crystal, symmetry, system, theory, remark, result
a-In–Ga–Zn–O with cation ratio In:Ga:Zn = 1:1:2, -, "O atom (bonded to 1 In, 1 Ga and 1 Zn; to 1 In, 1 Ga and 2 Zn without the defect; 3.16 Å from the defect) at interstitial H (charge -1; as H on metal; nearest metals Zn at 1.7 Å, Zn at 1.8 Å, Zn at 2.8 Å, Zn at 3.0 Å and In at 3.0 Å)", r2SCAN meta-GGA, such values missed their lab check; a learned potential made the glass; usually not the lowest form at this charge, ¹⁷O quadrupole coupling constant (C_Q) 3.54 MHz; quadrupole asymmetry parameter η 0.39
"gallium zinc oxide (amorphous, 1 Ga per 1 Zn)", -, "O atom (neighbours Ga at 1.97 Å (which has 4 O), Zn at 1.97 Å (4 O), Ga at 1.98 Å (4 O), Zn at 2.13 Å (4 O); 2.61 Å from the defect) at an O vacancy holding two H (charge 0; as two H on metals; the missing O was bonded to 2 Ga and 1 Zn; nearest metals Ga at 1.8 Å, Zn at 2.0 Å, Zn at 3.0 Å, Zn at 3.1 Å and Ga at 3.2 Å)", r2SCAN meta-GGA, not checked against measurements; a learned potential made the glass; includes a lasting rearrangement of the glass; with the core hole its sign may differ, initial-state O 1s core-level binding energy shift relative to the O average in the defect-free film 0.68 eV; initial-state O 1s core-level shift (CLS) from the same atom's binding energy in the pristine structure 1.02 eV
3C-SiC, #216, "boron–nitrogen defect pair (B(C)–N(C)), 3C polytype, charge +1, spin 1/2, about Cs symmetry, nucleus: Si with 4 C at 1.88 to 1.90 Å, 4.76 Å from the atom with the most spin, mean of 2 alike", PBEsol on HSE06 geometries, the isotropic part lacks core polarization, Fermi-contact hyperfine coupling a for silicon-29 -1.96 MHz; ²⁹Si anisotropic hyperfine parameter b (with A∥ = a + 2b) -2.37 MHz
wurtzite GaN, #186, "boron–fluorine defect pair (B(Ga)–Fᵢ), charge -1, C3v symmetry, local vibrational mode: the 6th highest of 7, 2-fold degenerate, in a phonon gap", r2SCAN meta-GGA, "its lab check passed, but had no case like this", harmonic vibrational wavenumber 460 cm^-1; harmonic vibrational frequency with the defect's ¹¹B replaced by ¹⁰B 464 cm^-1
zinc-blende GaAs, F-43m, "interstitial Ir, in its lowest form at each charge", DD-r2SCAN, the spin is unsure, "V_rel (q = +1, EF = VBM) 19.8 Å3; defect relaxation volume in charge state +1 at EF = E_CBM 37.9 Å3; min. slope of formation energy vs. (001) biaxial tensile strain across orientational variants of the defect, q = +1, EF = VBM -134 meV/%; biaxial strain coefficient of the defect formation energy ((001) plane, tensile positive), highest value over all orientations, charge state +1, Fermi energy at the valence-band edge -50 meV/%; minimum ∂E_form/∂ε over orientations, uniaxial tension along [110] with lateral relaxation, charge state +1, Fermi level at Ev -94 meV/%; maximum strain derivative of the defect formation energy over orientations, uniaxial tension along [110], charge state +1, Fermi level at the VBM 4 meV/%"
α-Al₂O₃, #167, "zirconium–zirconium defect pair (Zr(Al)–Zr(Al)), charge 0, atom: Zr with 6 O at 2.07 to 2.17 Å and 1 Zr at 2.61 Å, part of the defect", r2SCAN ΔSCF, "such values missed their lab check, which had only other elements; the ground state's spin is unsure", initial-state contribution to the Zr 3d core-level shift relative to substitutional Zr on the Al site in charge state +1 -2.74 eV
HfZrO4, Pc, "C on O's site next to Y on Zr's site, polar orthorhombic phase, Hf and Zr in alternate (001) planes, charge 0, spin 1/2, on the O site with 2 Hf and 1 Zr at a mean 2.11 Å, about C1 symmetry", DD-PBE0 on HSE06 geometries, this charge is never the stable one, total net spin on carbon atoms 0.64 electrons; total net spin on hafnium atoms 0.06 electrons; total net spin on oxygen atoms 0.23 electrons; total net spin on yttrium atoms 0.05 electrons; total net spin on zirconium atoms 0.02 electrons
"Si-H bond scission in Si(OSiH₃)(SiH₃)₂-H by water, helped by H₃PO₄, in aqueous solution (cluster model of native silicon oxide)", -, "with 3 extra explicit water molecules and 1 M etchant, via an associative route other than the lowest route identified", LC-ωPBE-D3(BJ)/SMD//B3LYP-D4, this method missed its lab check, Gibbs free energy barrier at 25 °C (largest rise from the reactants or any preceding minimum) 104.6 kJ mol⁻¹
BiSbTe3, P2/m, "C on Bi's site, an ordered alloy", HSE06 hybrid DFT, this method missed its lab check, highest stable charge state 1 e
bare monoclinic HfO2(001), -, "surface Hf atom (bonded to 4 O, and to O of the adsorbate; 0.8 Å below the adsorbate-free surface's top heavy atom) beside intact adsorbed HCOOH, coverage 0.95 per nm²", r2SCAN on r2SCAN+rVV10 geometries, "the surface is metastable, as it has a lower form; at best metastable, as a reacted form is lower; a bond of the surface opens", net Bader charge of the hafnium atom in the ground state 2.56 e; Bader charge of Hf with the core hole (hole charge included) 2.71 e
atomic chlorine adsorbed on the silicon-terminated (011) surface of PtSi, -, "a, b, c labelled so that b < a < c, 1.3 Cl atoms per square nanometre, lowest-energy site", r2SCAN+rVV10 on rescaled rev-vdW-DF2 geometries, the same calculation in rev-vdW-DF2 missed its lab check on pure metals, "Cl adsorption energy, reference gaseous HCl minus one-half H₂, negative = exothermic -1.71 eV"
SiHI2 adsorbed on Ru/Si-terminated CsCl-type RuSi(110) precovered with 14.4 Si per nm², -, 0.97 nm² cell, rev-vdW-DF2, this method missed its lab check on clean surfaces, "reaction energy to form it from the gases HI, SiH₄ and H₂ -2.24 eV; ΔE_ads relative to the clean surface (positive = weaker adsorption) 1.26 eV"
gaseous SiH2(NMe2), -, name: (dimethylamido)dihydridosilicon, binary-encounter-Bethe (BEB) theory on G0W0 levels//ωB97X-D3(BJ), not checked against measurements, total electron impact ionisation cross-section at 50 eV 12.4 Å²; total electron impact ionisation cross-section at 70 eV 12.9 Å²; total electron impact ionisation cross-section at 100 eV 12.3 Å²; total electron impact ionisation cross-section at 200 eV 9.47 Å²; total electron impact ionisation cross-section at 500 eV 5.43 Å²; total electron impact ionisation cross-section at 1000 eV 3.26 Å²
Ge vacancy with added H near the interface of pseudomorphic Si0.5Ge0.5 on Si(001), -, "Si₀.₅Ge₀.₅ side of interface 1, d = 3.5 Å", HISS, one site in one model; not checked against measurements, "binding energy with respect to atomic H (positive = exothermic binding), q = -1 → -1 2.97 eV; binding energy with respect to atomic H (positive = exothermic binding), q = -2 → -2 2.79 eV; binding energy relative to an isolated H atom with the Fermi level at midgap of Si₀.₅Ge₀.₅ (positive = bound) 3.11 eV; Eb vs. free H atom (EF = Ec of Si₀.₅Ge₀.₅, > 0 if bound) 2.79 eV"
amorphous In-Ga oxide (In:Ga = 1:2), -, "O atom (bonded to 4 Ga; 3.60 Å from the defect) at interstitial H (charge +1; as a hydroxyl; nearest metals Ga at 2.3 Å, Ga at 2.7 Å, In at 2.7 Å, Ga at 2.8 Å and Ga at 2.9 Å)", HSE06 on r2SCAN geometries, such values missed their lab check; a learned potential made the glass; includes a lasting rearrangement of the glass, ¹⁷O quadrupole coupling constant (C_Q) -3.59 MHz
"substitutional Al on Si sites at the MoSi₂(110)/TaN(0001) interface (tetragonal MoSi₂, Ta-terminated WC-type TaN)", -, "A = 0.71 nm² per solute, coincidence lattice of 4:9 surface meshes, azimuthal rotation 0.1°, TaN strained by 2.8% and 2.5%", RPBE, "the same calculation in r2SCAN missed its lab check; an idealized interface, with no sites tried inside the TaN; the conductor would break within itself first", "Rice-Wang strengthening energy per solute atom (positive = strengthening, negative = embrittling), solute remaining on the TaN surface 0.73 eV"
reaction of [Cd(C₂H₈N₂)(H₂O)₄]²⁺ with C₂H₈N₂ in water to give [Cd(C₂H₈N₂)₂(H₂O)₂]²⁺ and 2 H₂O, -, "ligand, in any protonation state: ethylenediamine", DLPNO-CCSD(T)/CBS//B3LYP-D4 plus ωB97M-V/SMD solvation with no outer waters, the same calculation in ωB97M-V/SMD missed its lab check; the method's mean absolute error on like measurements is 9.5 log units, log K for binding at 25 °C 10.3
zincblende InP, #216, "chromium-for-indium substitution (Cr(In)), most favourable atomic arrangement for each defect charge", DD-r2SCAN, -, "V_rel (q = +1, EF = VBM) -11.9 Å3; defect relaxation volume in charge state +1 at EF = E_CBM 2.1 Å3; biaxial strain coefficient of the formation energy ((001) plane, tensile strain positive) in charge state +1, Fermi energy at the valence-band maximum 48 meV/%; formation energy change per unit tensile strain under [110] uniaxial stress, q = +1, EF at the valence band maximum 24 meV/%"
α-cristobalite SiO2(101) with 4.9 single silanols per nm², -, "Cl atom (in C3H9ClSbSeSi; bonded to Sb) of the adsorbed product of the step O-SbCl2* + Se(SiMe3)2 → O-SbCl(Se(SiMe3))* + SiMe3Cl (earlier: SbCl3 binds at O-H and loses Cl as HCl), coverage 0.61 per nm²", r2SCAN+rVV10, the product may have lower forms, r(Cl-Sb) 2.42 Å; vertical distance above the highest heavy atom of the adsorbate-free surface 2.3 Å
As vacancy near the interface of In₀.₅Ga₀.₅As strained in-plane to the InP(001) lattice, -, "3.7 Å from interface 1 on the In₀.₅Ga₀.₅As side, at a site with 2 Ga and 2 In nearest neighbours", HSE06 hybrid DFT, one site in one model; this method missed its lab check, "isotropic part of the 69Ga hyperfine tensor at the atom with the largest spin, charge state -2 892.1 MHz"
S on Si's site near the interface of pseudomorphic Si0.75Ge0.25 on Si(001), -, "2.1 Å into the Si from interface 1, at a site bonded to 4 Si", r2SCAN meta-GGA, one site in one model; the same calculation in HSE06 missed its lab check, effective Hubbard correlation energy U of the defect at charge +1 0.42 eV
single Pd adatom at a close-packed step on the Mo(110) surface, -, -, transition-state theory on r2SCAN+rVV10, this method missed its lab check on barriers; the slab's magnetism may be an artefact, terrace hopping rate per path at 25 °C 13000 s⁻¹; terrace hopping rate per path at 100 °C 520000 s⁻¹; terrace hopping rate per path at 250 °C 3.6e+07 s⁻¹; terrace hopping rate per path at 400 °C 3.8e+08 s⁻¹
reaction Ni(CH2CHCH2)(Cp)* → Ni(CH2CHCH)(Cp)* + H* on Al/Ni-terminated NiAl(110) precovered with 4.3 C2H5 per nm², -, slab cell with a surface area of 0.94 nm², optB88-vdW//rev-vdW-DF2, "the same calculation in rev-vdW-DF2 missed its lab check on clean surfaces' barriers; the layer rearranges into a higher form than its reference, and a lower one may exist", "forward activation barrier from the adsorbed reactant 1.48 eV; TS energy vs. gas-phase reactant 1.03 eV; ΔEa,app (covered − clean), with gas-phase reference states 0.67 eV"
reaction WOCl4(g) + 3 SiH3N(CH3)2(g) → WSi2(s) + SiCl4(g) + 2 CH3NCH2(g) + HCN(g) + CO(g) + 8 H2(g), -, -, rev-vdW-DF2, "this method missed its lab check, putting depositions too far uphill", ΔEel for the reaction 4.13 eV; reaction Gibbs energy at 200 °C with all gaseous species at partial pressures of 1 bar -2.25 eV; reaction Gibbs energy at 300 °C with all gaseous species at partial pressures of 1 bar -3.33 eV; reaction Gibbs energy at 400 °C with all gaseous species at partial pressures of 1 bar -4.43 eV
amorphous In-Ga-Zn oxide (In:Ga:Zn = 4:2:3), -, "O atom (bonded to 1 Ga and 2 Zn; 3.63 Å from the defect) at an O vacancy with one H 2.8 Å away (charge -1; as H on metal; the missing O was bonded to 3 In; the metals nearest to the vacant site are In at 1.9 Å, In at 2.0 Å, In at 2.5 Å, In at 3.1 Å and In at 3.2 Å)", r2SCAN meta-GGA, "not checked against measurements; a learned potential made the glass; metals trap two of the electrons, and in HSE06 such forms are almost never as stable as charge +1; without the cell's charged background, about 0.2 eV higher per unit of positive charge; with the core hole its sign may differ", initial-state O 1s core-level binding energy shift relative to the O average in the defect-free film -0.30 eV; initial-state O 1s core-level shift (CLS) from the same atom's binding energy in the pristine structure -0.12 eV
gaseous Ru(Me-amd)2, -, "name: bis(N,N'-dimethylacetamidinato)ruthenium", G0W0@ωB97X-D3(BJ)//ωB97X-D3(BJ), not checked against measurements, "ionization energy of occupied level 13, counted from the highest, degenerate levels grouped 10.6 eV; ionization energy of occupied level 14, counted from the highest, degenerate levels grouped 10.8 eV; ionization energy of occupied level 15, counted from the highest, degenerate levels grouped 11.3 eV; ionization energy of occupied level 16, counted from the highest, degenerate levels grouped 11.6 eV; ionization energy of occupied level 17, counted from the highest, degenerate levels grouped 11.8 eV; ionization energy of occupied level 18, counted from the highest, degenerate levels grouped 12.0 eV"
Zn in place of one Ti atom 3.8 Å below the Si/Ti-terminated Ti5Si3(0001) surface, -, -, RPBE on rescaled rev-vdW-DF2 geometries, the same calculation in rev-vdW-DF2 missed its lab check on pure metals, substitution energy of Zn for Ti relative to bulk Zn and bulk Ti 1.58 eV
bare Al(111) surface, -, "ordered monolayer of the thiol C12H10S (R-SH → RS* + ½ H2, R = biphenyl-4-yl)", rev-vdW-DF2, this kind of calculation missed its lab check, "grafting density giving the lowest per-molecule energy (of 3.63, 4.15 and 4.84) 3.63 molecules/nm²"
"NH₂/NH-terminated β-Si₃N₄(0001) (6.0 NH₂ nm⁻², 6.0 NH nm⁻²)", -, "band of the Si-N stretch of NH2 bonded to Hf and Si (mixed with the motion of the slab's own bonds; symmetric Si-N stretch of N bonded to Hf and two Si; 5 modes per cell) at the reacting site after the step N-HfCl2(NH2)* + NH3 → N-HfCl(NH2)2* + HCl (earlier: HfCl4 binds at N-H and loses Cl as HCl, then NH3 replaces the grafted group's Cl with NH2, releasing HCl), 1.5 nm² per periodic cell", rev-vdW-DF2, "such values missed their lab check in r2SCAN+rVV10; the product may have lower forms; less sure, as it couples to atoms that were held", intensity-weighted band center in the harmonic approximation 797 cm^-1
zincblende CdTe, #216, "osmium-for-cadmium substitution (Os(Cd)), net spin moment: 2 μB for charge 0, 3 μB for charge -1", HISS, the spin is unsure; a lower electronic state was found; such values missed their lab check, "lattice relaxation energy in charge state 0, starting from the relaxed structure of charge state -1 0.22 eV; dimensionless Huang–Rhys coupling constant S for the defect relaxing in charge state 0 from its charge -1 geometry 22; ħω_eff, charge state q = 0, along the 0/-1 configuration coordinate 9 meV; lattice relaxation energy in charge state -1, starting from the relaxed structure of charge state 0 0.23 eV; dimensionless Huang–Rhys coupling constant S for the defect relaxing in charge state -1 from its charge 0 geometry 23; ħω_eff, charge state q = -1, along the 0/-1 configuration coordinate 9 meV"
Au, #225, "substitutional Os on the Au site at the 1/2⟨110⟩ 60° dislocation, Burgers vector b = 1/2⟨110⟩, ξ = ⟨110⟩, glide on (111), linear defect density of 1 per 8.7 Å", DFT (PBEsol), -, dNN(Os) at the dislocation core 2.73 Å; Löwdin charge on Os at the dislocation core -0.28 e; lowest-energy site to core center distance 5.8 Å; percentage excess in Voronoi volume at its preferred site in the pristine core -1.2 %
gas-phase ligand-exchange reaction WOF₄ + Ga(CH₃)₃ → WO(CH₃)F₃ + Ga(CH₃)₂F, -, -, transition-state theory with Eckart tunneling on ωB97M-V//ωB97X-D3(BJ), not checked against measurements; a lower saddle may exist, log10 of the reaction efficiency k/k_coll at 100 °C in the high-pressure limit -7.3; log10 of the reaction efficiency k/k_coll at 200 °C in the high-pressure limit -6.9; log10 of the reaction efficiency k/k_coll at 300 °C in the high-pressure limit -6.7; log10 of the reaction efficiency k/k_coll at 400 °C in the high-pressure limit -6.5